First-principles data

HSE06 gives a N_O-Sc_Hf pair in m-HfO₂ (charge -1, spin 1/2, on the O site with 4 Hf at a mean 2.20 Å, about C1 symmetry, nucleus: O with 2 Hf at 2.04 to 2.10 Å and 1 Sc at 2.07 Å, 2.63 Å from the atom with the most spin, mean of 2 alike) (remark: this charge is never the stable one; the sign means little, as η is near 1) a ¹⁷O quadrupole coupling constant of -0.94 MHz and an asymmetry of the EFG tensor of 0.98.